With r2SCAN, we obtain for Si substituting for Ni at the Σ3 (112)[1-10] symmetric tilt grain boundary in CsCl-type NiAl (substituting on the most open Ni site, one solute atom per 0.80 nm²) (remark: not checked against measurements) a segregation energy from a substitutional site in bulk NiAl (negative if bound) of -0.12 eV.